First-principles data

At the GGA-PBEsol level, Sr3Ag2Mg2P4 in P-3m1 (+1% biaxial strain in the (10-10) plane) (remark: without LO-TO splitting) shows a highest-frequency Γ mode without LO–TO splitting of 327 cm^-1.

At the r²SCAN level, In7P2As5 in R3m (remark: without LO-TO splitting) shows a highest-frequency Γ mode without LO–TO splitting of 323 cm^-1.

At the GGA-PBEsol level, Hf4Mn in I4/m (remark: without LO-TO splitting) shows a highest-frequency Γ mode without LO–TO splitting of 208 cm^-1.

According to r²SCAN, CdIr2Sn2 in P-3m1 (remark: without LO-TO splitting) has a highest-frequency Γ mode without LO–TO splitting of 190 cm^-1.

According to PET-OMat-S (machine-learned potential), ordered Si3Mo0.5W0.5Co2 in I4/mmm (remark: without LO-TO splitting) has a highest-frequency Γ mode without LO–TO splitting of 358 cm^-1.

According to MACE-MPA-0 (machine-learned potential), NbMo7 in Im-3m (remark: without LO-TO splitting) has a highest-frequency Γ mode without LO–TO splitting of 252 cm^-1.

At the PET-OMat-S (machine-learned potential) level, MnPt5 in Cmmm (remark: without LO-TO splitting) shows a highest-frequency Γ mode without LO–TO splitting of 198 cm^-1.

At the SOGGA level, MgNbGa2 in P4/mmm (remark: without LO-TO splitting) shows a highest-frequency Γ mode without LO–TO splitting of 325 cm^-1.